Computed values

According to LC-ωPBE-D3(BJ)/SMD//B3LYP-D4 with no outer waters, the aqueous conversion of [Sr(C4H4O6)(H2O)7] (capped square antiprismatic, singlet, ligand bound by 2 carboxyl O, protonated at alcohol O ×2) to [Sr(C4H4O6)(H2O)6] (dodecahedral, singlet, ligand bound by 2 carboxyl O, protonated at alcohol O ×2) (balanced by liquid water; ligand, in any protonation state: L-tartrate) (remark: not checked against measurements) has a standard free energy change ΔG° at 25 °C of -16.3 kJ/mol.

According to HSE06 on r2SCAN geometries, an O atom (bonded to 1 In, 1 Ga and 2 Zn at 1.82 to 2.20 Å) in am-InGaZnO4 (melt-quench model no. 7, without defects) (remark: such values missed their lab check; a learned potential made the glass) has a ¹⁷O C_Q of 3.41 MHz.

At the r²SCAN level, a C₃-back-bonded Si dangling bond near the polar-face interfaces of nitrided SiO2 with 4H-SiC (0.7 Å into the 4H-SiC from interface 1, the Si face, (0001), of 4H-SiC against nitrided SiO2, total charge 0, reaction: Si• + H2 → Si-H + H) (remark: one path at one site in one model; the end was held apart, and is no minimum; a doubtful saddle; no saddle lies above both ends; the same calculation in HSE06 missed its lab check) shows a back-reaction barrier, Eb,rev of 0.00 eV.

According to optB88-vdW//rev-vdW-DF2, CHCHC on O-precovered Ir(111) (3.9 O/nm²) (1.03 nm² of surface per periodic cell) (remark: the same calculation in rev-vdW-DF2 missed its lab check on clean surfaces) has a formation energy ΔEf with respect to gaseous CH4 and H2 of 3.50 eV and a ΔE_ads relative to the clean surface (positive = weaker adsorption) of 0.44 eV.